Calculated properties

Within hybrid DFT (HSE06), Ga_Hf in ordered Hf0.5Zr0.5O2 (Pc) (net magnetization 2 μB (q = +1), 1 μB (q = 0), metastable geometry for q = +1) (remark: the same atoms are lower as another defect; from an extrapolated curve; such values missed their lab check) is found to have a ΔE_rel at q = +1, initial geometry q = 0 of 0.95 eV and a Huang-Rhys parameter for charge state +1, from the relaxed geometry of charge state 0 of 29.
Within r2SCAN+rVV10, the etch step (*Si)2(*SiH)Si(OH) + H2O(g) + NH3(g) → (*Si)2Si(OH)2 + *SiH2 + NH3(g) (H2O breaking the Si-Si dimer bond, with NH3 as the proton's relay) on Si(100)-(2×1), with one H on each dimer atom (1.18 nm² cell) (remark: the saddle covers only part of the step) is found to have a r(Si-O) at the TS, bond formed of 1.76 Å, a r(N-H) at the TS, bond formed of 1.09 Å, a r(Si-H) at the TS, bond formed of 2.88 Å, an oxygen-hydrogen distance in the transition-state geometry, for the bond that breaks of 1.53 Å, a nitrogen-hydrogen distance in the transition-state geometry, for the bond that breaks of 1.02 Å and a Si-Si distance at the transition state, a bond that the reaction breaks of 2.96 Å.
Within HSE06 on r2SCAN geometries, an In atom (bonded to 5 O; 3.71 Å from the defect) at an O vacancy (charge 0; the missing O was bonded to 2 In and 2 Zn; nearest metals In at 1.4 Å, Zn at 2.0 Å, Zn at 2.0 Å, Zn at 3.3 Å and Ga at 3.3 Å) in InGaZnO4 (amorphous, quench rate = 270 K/ps) (remark: such values missed their lab check, which had only other elements; a learned potential made the glass; the structure isn't a minimum in HSE06; includes a lasting rearrangement of the glass) is found to have a ¹¹⁵In C_Q of -256 MHz.
Within r2SCAN on HSE06 geometries, Sn on Si's site next to interstitial F in α-quartz SiO2 (P3221) (charge 0, spin 1/2, about C1 symmetry, nucleus: Si with 4 O at 1.60 to 1.62 Å, 3.81 Å from the atom with the most spin) (remark: HSE06, which gave the structure, may spread the hole too far) is found to have a local spin population from Voronoi analysis of 0.000 electrons.
Within r2SCAN+rVV10, wurtzite GaN containing 16.7 at.% yttrium relative to total cations ((0001) film biaxially strained by -1%, one Ga40Y8N48 SQS, P reversal in 48 f.u., lowest path found, path unconstrained) (remark: not checked against measurements) is found to have a ΔEsw (switching barrier) of 97.1 meV per formula unit.
Within rev-vdW-DF2//r2SCAN+rVV10, the etch step *AlF2 + *O + HF(g) + H2O(g) → *AlF2-F + *O-H + H2O(g) (HF splitting its H-F bond over AlF2 and O, with H2O as the proton's relay) on a-Al2O3 with a surface fluorine concentration of 7.2 at./nm² (Al site with initial bonds d(Al–F) = 1.65 and 1.72 Å, d(Al–O) = 1.79 and 1.82 Å, A_cell = 1.11 nm²) (remark: not checked against measurements; a better way to the gas may need less; a higher saddle may lie on the way; one patch of a glass that a learned potential made; one site of one small amorphous model; other bonds change too; the barrier may be largely the molecule's release from another site; the saddle covers only a later part of the step; the surface is metastable, as it has a lower form) is found to have a ΔE_overall (maximum of later-state minus earlier-state energy, incl. desorption) of 1.51 eV.
gaseous Co(acac)⁻ (quartet, anion of: (acetylacetonato)cobalt) was studied in B2GP-PLYP-D3(BJ)//ωB97X-D3(BJ) (remark: the doublet is spin-contaminated, so the true gap may differ much), where its electronic energy difference E(doublet) − E(quartet) equals 0.61 eV.
The initial uptake of dicarbonyl(cyclopentadienyl)(ethyl)ruthenium with no inhibitor on amorphous Si3N4 with 4.3 NH2 and 4.3 NH per nm² versus amorphous SiO2 with 4.1 OH per nm² (precursor at 10 Pa) was studied in transition-state theory on optB88-vdW//r2SCAN+rVV10 (no better than guessing on published processes) (remark: r2SCAN+rVV10 missed its lab check on sticking probabilities; first steps on ideal surfaces, not a film's selectivity; one patch of a glass that a learned potential made; the limits are for a further step that takes 1 s or no time; the slab has a lower form; this approach missed its lab check on selectivity; uptake on SiO2 is rough), where its lower limit of the base-10 logarithm of the rate of uptake on Si3N4 relative to that on SiO2 at 250 °C equals -7.9, its lower limit of the base-10 logarithm of the rate of uptake on Si3N4 relative to that on SiO2 at 350 °C equals -6.7, its upper bound of the log10 uptake-rate ratio of Si3N4 to SiO2 at 250 °C equals -6.1 and its upper bound of the log10 uptake-rate ratio of Si3N4 to SiO2 at 350 °C equals -5.4.
Within rev-vdW-DF2, the band of the Hf-O stretch of OH bonded to two Hf (mixed with the skeletal bend at Hf bonded to two Cl and four O; one mode per cell) at the reacting site after the step O-HfCl3* + H2O → O-HfCl2(OH)* + HCl (earlier: HfCl4 binds at O-H and loses Cl as HCl) on hydroxylated (-111) surface of monoclinic HfO2 with 2.3 terminal OH/nm² and 2.3 bridging OH/nm² (supercell cross-section 1.3 nm²) (remark: the product may have lower forms) is found to have an average length of the bonds undergoing the stretching vibration of 2.162 Å.
the gas-phase dissociation InH3(SMe2) → InH2(SMe2) + H was studied in PBE0-D3(BJ)//ωB97X-D3(BJ) (remark: not checked against measurements), where its 0 K bond dissociation energy equals 3.00 eV.
the reaction Rh(EtCp)(chd)(g) + 9/4 CH3OH(g) → Rh(s) + 13/2 C2H4(g) + 9/4 CO(g) (chd: 1,3-cyclohexadiene) was studied in CCSD(T) with measured sublimation enthalpies, where its reaction enthalpy at 298 K equals 3.73 eV.
H scission step AlH2(N(CH3)3)* → AlH(N(CH3)3)* + H* on the (111) facet of Cu was studied in optB88-vdW//rev-vdW-DF2 (remark: this method puts whole depositions too far uphill), where its energy of reaction with all species adsorbed separately equals 0.03 eV.
Within r2SCAN+rVV10, polar orthorhombic (Pca21) HfO2 with Ba on 6.25% of the cation sites and compensating vacancies on 3.12% of the O sites ((001) growth plane, +2% biaxial strain, disorder represented by a single quasi-random Hf30Ba2O62 supercell) (remark: not checked against measurements) is found to have a lattice constant a of 5.384 Å, a b of 5.114 Å and a c-axis length of 5.047 Å.
Within harmonic transition-state theory on RPBE//rev-vdW-DF2, the reaction Ru(PhEt)* → Ru(cyclo[C(CHCH3)CHCHCHCHCH])* + H* on Ru(10-11) (PhEt: ethylbenzene) is found to have a log10(kf/s⁻¹) at 200 °C of 5.5, a log10(kf/s⁻¹) at 300 °C of 6.8, a log10(kf/s⁻¹) at 400 °C of 7.7 and a log10(k_rev/s⁻¹) at 300 °C, per site at unit coverages of 5.7.
An F atom (bonded to W, and to Mo of the surface; one of 2 alike) of intact adsorbed WF6 on Mo(110)-(2×1) with 0.5 ML of O in threefold hollow sites (areal coverage of 0.89 per square nanometer) was studied in PBEsol ΔSCF on r2SCAN+rVV10 geometries (remark: not checked against measurements), where its F 1s XPS chemical shift referenced to F bonded to W in the free WF6 molecule after addition of the adsorbate-free surface's work function equals -3.75 eV.
gaseous SiH2(NCO) (name: dihydrido(isocyanato)silicon) was studied in binary-encounter-Bethe (BEB) theory on Hartree-Fock orbitals with an ωB97M-V threshold (remark: not checked against measurements), where its total ionization cross section at an incident electron energy of 10 eV equals 0.199 Å², its total ionization cross section at an incident electron energy of 12 eV equals 0.446 Å², its total ionization cross section at an incident electron energy of 15 eV equals 1.11 Å², its total ionization cross section at an incident electron energy of 20 eV equals 2.59 Å², its total ionization cross section at an incident electron energy of 30 eV equals 5.09 Å² and its total ionization cross section at an incident electron energy of 50 eV equals 7.20 Å².
gaseous Zn(SMe) (name: (methanethiolato)zinc) was studied in ωB97M-V without VV10//ωB97X-D3(BJ) (remark: not checked against measurements), where its isotropic static electronic polarizability equals 11.0 Å^3.
Within r2SCAN on HSE06 geometries, a nearest-neighbor F_i–V_Si pair in 4H-SiC (P63mc) (4H polytype, charge 0, spin 3/2, on the hexagonal site of Si, about Cs symmetry, nucleus: C with 4 Si at 1.87 to 1.89 Å, 2.86 Å from the atom with the most spin, mean of 2 alike) (remark: a state with opposed spins is lower; not HSE06's ground state) is found to have a local spin population from Voronoi analysis of 0.043 electrons.
Within hybrid DFT (HSE06), a nearest-neighbor O_i–F_i pair in Ge (ground-state configuration in each charge state) is found to have a ΔE^f (q = -1, EF = Ev, hydrostatic, ΔV/V0 = -1.5%) of 114 meV, a ΔE^f (q = -1, EF = Ev, hydrostatic, ΔV/V0 = +1.5%) of -111 meV, a formation energy shift for q = -1 at EF = EV under -2% in-plane biaxial strain on (001), energetically preferred orientation of 88 meV, a formation energy shift for q = -1 at EF = EV under +2% in-plane biaxial strain on (001), energetically preferred orientation of -384 meV, a strain-induced shift in formation energy for the lowest-energy defect orientation, uniaxial stress along [110], -1% strain, q = -1, EF = E_VBM of -64 meV and a strain-induced shift in formation energy for the lowest-energy defect orientation, uniaxial stress along [110], +1% strain, q = -1, EF = E_VBM of -133 meV.
Within hybrid DFT (HSE06), Y_Si in beta-Si3N4 (P63/m) (defect charge of -1) (remark: its small supercell probably lowers the symmetry) is found to have a distance between Y and its 2 nearest N neighbours of 2.09 Å, an Y–N bond-stretching force constant (2 nearest N neighbours) of 15.2 eV/Å², a separation between yttrium and its 3rd closest neighbouring nitrogen atom of 2.10 Å, a k_stretch(Y–N) for the 3rd nearest N of 14.3 eV/Å², an Y–N distance (4th nearest N atom) of 2.12 Å and a k_stretch(Y–N) for the 4th nearest N of 13.4 eV/Å².
Within optB88-vdW//r2SCAN+rVV10, the reaction O-H* + MoCl5 → O-MoCl4* + HCl at a full inhibitor layer of bis(dimethylamino)dimethylsilane (bound by SiMe2(NMe2)2 + 2 H* → SiC4H13N* + C2H7N; 2.0 per nm²), less one molecule per cell, on native oxide of tungsten, modeled as amorphous WO3 with 4.1 OH per nm² (simulation cell cross-section 1.46 nm²) (remark: not checked against measurements; a structure isn't fully relaxed; from a constrained structure, not a true saddle; one patch of a glass that a learned potential made) is found to have a ΔE‡ relative to the separated reactants of -1.47 eV, an Ea from the adsorbed state of 0.42 eV and a change in transition-state energy on inhibition, inhibited minus uninhibited, most favourable site on each surface of -1.09 eV.
Within optB86b-vdW on r2SCAN geometries, Ru on Mo's site in MoC (P-6m2) (rich limits set by the pure elements or spontaneous vacancies, ignoring other compounds) (remark: not checked against measurements) is found to have a solution energy of Ru under Mo-rich conditions, relative to bulk Ru of 0.98 eV and a solution energy of Ru under C-rich conditions, relative to bulk Ru of 0.53 eV.
Within r2SCAN ΔSCF on r2SCAN+rVV10 geometries, a C atom (bonded to 3 H and Re) of gaseous methyltrioxorhenium (ReO3Me) (isolated gas-phase molecule) (remark: its lab check passed, but lacked some of these elements) is found to have a C 1s XPS binding energy on the vacuum scale with single-line experimental calibration of 291.54 eV, a ΔEB(C 1s) relative to C bound to 4 H in CH4(g) of 0.70 eV, an initial-state C 1s chemical shift referenced to C bonded to 4 H atoms in the free CH4 molecule of 1.75 eV and a core-hole screening part of the C 1s CLS relative to C coordinated to 4 H in an isolated CH4 molecule of -1.05 eV.
the elementary step AlH3Cl* → AlH2Cl* + H* at the Al/Co-terminated (110) surface of CoAl was studied in harmonic transition-state theory on RPBE//rev-vdW-DF2 (remark: the barrier may be too low, as DFT didn't follow the whole path), where its log10(kf/s⁻¹) at 200 °C equals 13.0, its log10(kf/s⁻¹) at 300 °C equals 13.1, its log10(kf/s⁻¹) at 400 °C equals 13.1 and its log10(k_rev/s⁻¹) at 300 °C, per site at unit coverages equals 3.9.
Within r2SCAN+rVV10, an orthorhombic (Pca2_1) Hf0.5Zr0.5O2(001) ferroelectric capacitor with N-terminated VN(111) electrodes at zero bias (8 cation planes thick, ordered alloy, rock-salt VN strained to fit the film, abrupt single-domain model, polarization counted from cubic fluorite, planes counted from the interface that the polarization points away from) (remark: not checked against measurements; an electrode reconstructed) is found to have an out-of-plane polar displacement of cations relative to anions in cation layer 2 of 0.36 Å, an out-of-plane polar displacement of cations relative to anions in cation layer 3 of 0.37 Å, an out-of-plane polar displacement of cations relative to anions in cation layer 4 of 0.37 Å, an out-of-plane polar displacement of cations relative to anions in cation layer 5 of 0.37 Å, an out-of-plane polar displacement of cations relative to anions in cation layer 6 of 0.38 Å and an out-of-plane polar displacement of cations relative to anions in cation layer 7 of 0.39 Å.
Within RPBE, NiAl (Pm-3m) (in compression along [100], other stresses relaxed) (remark: past the first instability in r2SCAN) is found to have a compressive true stress σ_true at 24% compressive strain of 113.7 GPa, a compressive true stress σ_true at 26% compressive strain of 138.3 GPa, a compressive true stress σ_true at 28% compressive strain of 163.0 GPa and a compressive true stress σ_true at 30% compressive strain of 189.1 GPa.
A nearest-neighbor H_i–La_Zr pair in monoclinic ZrO2 (charge 0, C1 symmetry, local vibrational mode: the 2nd highest of 2, a bend or wag of H across its bond to O) was studied in DFT (r2SCAN) (remark: the structure may be metastable in r2SCAN), where its harmonic vibrational wavenumber equals 1101 1/cm and its harmonic wavenumber after ¹⁶O → ¹⁸O isotopic substitution of one oxygen atom 0.98 Å from the defect's hydrogen equals 1099 1/cm.
Within scalar-relativistic PBE0, an isolated pair of neutral He and In atoms (lowest electronic state found, relative to the separate atoms) (remark: not checked against measurements) is found to have a potential energy of interaction with the atoms 2.2 Å apart of 0.330 eV, a potential energy of interaction with the atoms 2.4 Å apart of 0.168 eV, a potential energy of interaction with the atoms 2.6 Å apart of 0.081 eV and a potential energy of interaction with the atoms 2.8 Å apart of 0.036 eV.
the H-transfer step from adsorbed C2H6 to the Ir(211) surface, C2H6* → C2H5* + H* was studied in rev-vdW-DF2 (remark: not checked against measurements), where its energy of reaction with all species adsorbed separately equals -0.81 eV.